Computed values

1. MnGe2Se4 (P21/m): r²SCAN+rVV10 bulk modulus B 32 GPa
2. Re3Fe2Si3 (P63/mcm), (0001) surface: r²SCAN surface formation energy 2.25 J m-2
3. ScGe (Cmcm): r²SCAN+rVV10 ΔH_f -0.92 eV/atom
4. CoGe2 (Cmce): PBEsol magnetic moment per atom 0.00 μ_B/atom
5. HfIrCu (Cmcm), (130) surface: r²SCAN surface formation energy 1.82 J m-2
6. Y4ScSi2B8 (P4/mbm): r²SCAN ΔH_f -0.78 eV/atom
7. ErCoC2 (Amm2), (100) surface plane: r²SCAN (remark: on (100), with the saddle 0.53 eV below the gas) dissociative adsorption barrier of gas-phase NH3 (r2SCAN) 0.00 eV
8. Ba2Lu2O5 (Ima2), neutral Ba vacancy, Ba-rich: r²SCAN formation enthalpy 7.27 eV
9. bcc K, (110) surface plane: r²SCAN surface formation energy 0.12 J m-2; vs expt.: K (bcc, Im-3m): mean surface energy 0.149 J/m²
10. 2H-MoS2 (P63/mmc): HSE06 computed direct band gap 2.08 eV
11. Hf2Al (I4/mcm), (112) surface: r²SCAN surface formation energy 1.99 J m-2
12. SmPt2Cu3 (P6/mmm), (0001) surface plane, slab: large: r²SCAN *CO adsorption energy ΔE from r2SCAN -1.616 eV
13. LiMg6ScO8 (Fm-3m), (311) surface plane: r²SCAN (remark: may be polar) surface formation energy 2.09 J m-2
14. PbZrO3 (Pbam), vanadium at the Zr position: the study of a defect (r²SCAN, against HSE06's band edges) ΔE_f of the defect at midgap under optimal growth conditions for its formation 1.06 eV
15. HfTa2N (P4/nmm), (001) surface: PET-MAD, on structures that it relaxed and DFT didn't (remark: on (001), with the saddle 0.45 eV below the gas) energy barrier for dissociating gaseous H2O on the surface from a machine learning force field (MLFF), with structures optimised by the same model 0.00 eV
16. Lu11Y12PdO24(O2)12 (Cm): r²SCAN ΔH_f -3.07 eV/atom